- Cs2Ca2H2Cl3F (space group Cmme): HSE06 formation energy -1.9 eV per atom